DFT results

At the DFT (r2SCAN) level, the point defect V_Ta (q = 0) in TaB₂ in P6/mmm (remark: not checked against measurements; the ideal crystal is unstable in this method) shows a formation energy referenced to bulk Ta of 0.17 eV. According to r2SCAN+rVV10, the Si₂H₆ adsorption complex on clean Mo(110) (coverage 0.89 per nm², reacted: split into 2 × SiH3 (on Mo), 1 Si-Si bond opened) (remark: this method missed its lab check; other products may be lower) has a reactive adsorption energy E_ads vs. gas-phase adsorbate (more negative = stronger binding) of -5.11 eV. According to HSE06 on r2SCAN geometries, a Ga atom (bonded to 4 O; 3.81 Å from the defect) at an O vacancy (charge 0; the missing O was bonded to 3 Ga; nearest metals Ga at 1.5 Å, Ga at 1.6 Å, Ga at 2.3 Å, In at 3.1 Å and Ga at 3.4 Å) in amorphous In-Ga oxide (In:Ga = 1:5) (remark: such values missed their lab check; a learned potential made the glass) has a ⁷¹Ga quadrupolar coupling constant C_Q of -23.0 MHz. According to HISS, a Ge dangling bond back-bonded to three Ge atoms near the Al₂O₃/Ge(001) interface (0.7 Å into the Ge from interface 1, the upper (001) face of Ge against Al2O3, total charge +1, reaction: Ge-H + H on an anion → bare Ge + H2) (remark: one path at one site in one model; the atom ends bonded to another, not bare; an end point may not be fully relaxed; not checked against measurements) has an activation energy for the reverse reaction, E_a,r of 1.51 eV. At the harmonic transition-state theory on RPBE//rev-vdW-DF2 level, the reaction tmeda* → CH3N(CH3)CH2CHN(CH3)CH3* + H* on Ni(111) (tmeda: tetramethylethylenediamine) shows a log10 of the site-normalized backward rate constant in s⁻¹ at unit coverages, 300 °C of 10.4 and a log10 of the reaction probability per gas-surface collision at 300 °C of -12.9. According to LAK on r2SCAN geometries, a Ga atom (bonded to 4 O; 2.85 Å from the defect) at interstitial H (charge -1; as H on metal; nearest metals Ga at 1.6 Å, Zn at 2.0 Å, Ga at 2.7 Å, Ga at 2.8 Å and Zn at 3.0 Å) in amorphous InGaZnO4 (cooled at 3 K/ps) (remark: such values missed their lab check; a learned potential made the glass; usually not the lowest form at this charge) has a ⁷¹Ga quadrupolar coupling constant C_Q of 24.6 MHz. According to LAK on r2SCAN geometries, an O atom (bonded to 1 In, 1 Ga and 1 Zn at 1.80 to 2.13 Å) in amorphous In-Ga-Zn-O (In:Ga:Zn = 2:2:1) (defect-free, quenched sample 6) (remark: such values missed their lab check; a learned potential made the glass) has a ¹⁷O quadrupolar coupling constant C_Q of 4.64 MHz. At the PBEsol on r2SCAN geometries level, one impact of a neutral 25 eV Ar atom on m-HfO₂(1̄11) fluorinated to 18.3 F atoms/nm² (incident along the normal, aimed at a point 0.1 Å from the middle of the widest gap between the top atoms, on a line that passes 1.73 Å from F 1.0 Å above the top and 1.85 Å from F 0.3 Å above the top, slab at 0 K, at the moment of the greatest force on the projectile) (remark: not checked against measurements; one trajectory, not a mean) shows a potential energy change ΔE_pot from the resting slab and far-off projectile of 17.16 eV. According to r2SCAN+rVV10, Mo(NMe2)4 adsorbed on amorphous SiO2 with 4.1 OH per nm² (coverage 0.69 per nm², intact) (remark: one small patch, and a learned potential made the glass; the surface is metastable, as it has a lower form; at best metastable, as a reacted form is lower in r2SCAN+rVV10) has a net Bader charge of the adsorbate of 0.18 e and a ΔE_vac on adsorption of -0.84 eV. According to ωB97X-D3(BJ), gaseous LuOF⁻ (doublet, anion of: fluorooxolutetium) has a Lu partial atomic charge (Hirshfeld) of 0.18 e, an O partial atomic charge (Hirshfeld) of -0.74 e, a F partial atomic charge (Hirshfeld) of -0.44 e, a Lu Hirshfeld spin population of 0.98, an O Hirshfeld spin population of 0.01 and a F Hirshfeld spin population of 0.01. According to transition-state theory on optB88-vdW//r2SCAN+rVV10 (no better than guessing on published processes), the initial uptake of MoCl5 after the inhibitor butylphosphonic acid (100 Pa; a layer with a one-molecule gap in each cell wherever it stays) on pristine Ru(0001) compared to a-SiO₂ with a surface OH density of 4.1 per nm² (precursor at 10 Pa) (remark: r2SCAN+rVV10 missed its lab check on sticking probabilities; first steps on ideal surfaces, not a film's selectivity; one patch of a glass that a learned potential made; the slab has a lower form; this approach missed its lab check on selectivity) has a decadic logarithm of the uptake rate ratio r(Ru(0001))/r(SiO₂) at 250 °C of 0.0. At the r2SCAN+rVV10 level, the CF adsorption complex on clean Ru(0001) (coverage 0.99 per nm², intact) shows a net Bader charge of the adsorbate of -0.54 e, a work function shift upon adsorption of 0.14 eV and an adsorbate magnetic moment, Hirshfeld spin analysis, magnitude of 0.00 μB.